crystal & space group & theory & result & experiment \\
\hline
calcite-type BO$_{3}$Ti & - & HSE06 & computed minimum direct band gap 2.66 eV & - \\
F$_{6}$PbTh & P$\bar{6}$2c & HSE06 & computed minimum direct band gap 6.32 eV & - \\
GdNa$_{3}$O$_{3}$ & Pmmm & r2SCAN & computed minimum direct band gap 1.73 eV & - \\
Li$_{2}$O$_{4}$SiZn & Pc & PBE & computed minimum direct band gap 4.04 eV & - \\
Cs5SeI3 & P63/mcm & HSE06 & computed minimum direct band gap 2.21 eV & - \\
In$_{2}$Te$_{3}$ & Imm2 & r2SCAN & computed minimum direct band gap 0.63 eV & In2Te3 (F-43m): smallest direct gap = 1.14 eV (298 K) \\
elpasolite Rb$_{2}$KYF$_{6}$ & Fm-3m & HSE06 & computed minimum direct band gap 8.24 eV & - \\
Cs$_{2}$F$_{11}$Sc$_{3}$ & Pmmm & r2SCAN & computed minimum direct band gap 5.85 eV & - \\
LiO$_{3}$P & Pbcn & r2SCAN & computed minimum direct band gap 6.90 eV & - \\
HfIrLiPb & F$\bar{4}$3m & HSE06 & computed minimum direct band gap 1.67 eV & - \\
Na2LiBe3As3 & R3m & HSE06 & computed minimum direct band gap 1.80 eV & - \\
BaLa$_{2}$Se$_{4}$ & I$\bar{4}$2d & r2SCAN+rVV10 & computed minimum direct band gap 2.19 eV & - \\
LiThON & R-3m & HSE06 & computed minimum direct band gap 4.43 eV & - \\
ilmenite KO$_{3}$Sb & - & r2SCANh & computed minimum direct band gap 4.78 eV; mass per unit volume 4.55 g cm⁻³ & - \\
CsCuS & Cmcm & HSE06 & computed minimum direct band gap 2.62 eV & - \\
Ba$_{2}$Bi$_{2}$Cd & Ibam & r2SCAN+rVV10 & computed minimum direct band gap 0.55 eV & - \\
LuO$_{12}$W$_{2}$Y$_{3}$ & P2/c & r2SCANh & computed minimum direct band gap 4.56 eV; computed band gap with SOC 4.45 eV; mass per unit volume 7.55 g cm⁻³; E$_{hull}$ (compound itself excluded from the hull) -1 meV per atom & - \\
Cl$_{6}$Co$_{2}$Cr & C2/m & r2SCAN+U+rVV10 & computed minimum direct band gap 1.38 eV & - \\
Cl$_{2}$I$_{3}$Ta & P$\bar{1}$ & HSE06 & computed minimum direct band gap 2.06 eV & - \\
NaO$_{8}$Tc$_{2}$Tl & I$\bar{4}$ & HSE06 & computed minimum direct band gap 3.28 eV & - \\
Li2Mg3CuAs3 & P3m1 & HSE06 & computed minimum direct band gap 1.58 eV & - \\
AlBe$_{2}$CuSe$_{4}$ & Cmc2$_{1}$ & HSE06 & computed minimum direct band gap 2.96 eV; mass per unit volume 4.55 g cm⁻³ & - \\
Cu2MnS2 & P-3m1 & r2SCAN+rVV10 & computed minimum direct band gap 1.01 eV & - \\
CsCl-type CsBr & Pm-3m & HSE06 & computed minimum direct band gap 5.60 eV & band gap = 7.3 eV (CsCl type, mostly low-temperature values) \\
La2Pt2O5 & P42/m & HSE06 & computed minimum direct band gap 3.39 eV & - \\
AlBCdTe$_{4}$ & I$\bar{4}$ & HSEsol & computed minimum direct band gap 2.02 eV; mass per unit volume 5.67 g cm⁻³; E$_{hull}$ (compound itself excluded from the hull) 108 meV per atom & - \\
Al$_{2}$CuNaTe$_{4}$ & I$\bar{4}$2m & HSEsol & computed minimum direct band gap 1.68 eV; mass per unit volume 4.54 g cm⁻³ & - \\
K$_{3}$LiN$_{4}$O$_{12}$ & R3 & r2SCANh & computed minimum direct band gap 4.89 eV; mass per unit volume 1.96 g cm⁻³; E$_{hull}$ (compound itself excluded from the hull) 36 meV per atom & - \\
BiCs$_{2}$O$_{4}$Sb & C2 & HSE06 & computed minimum direct band gap 3.30 eV & - \\
InO$_{3}$Rh perovskite & - & HSE06 & computed minimum direct band gap 2.24 eV & - \\
HLaSe & P6$_{3}$/mmc & HSE06 & computed minimum direct band gap 2.93 eV & - \\
KCdScTe3 & Cmcm & HSE06 & computed minimum direct band gap 1.83 eV & - \\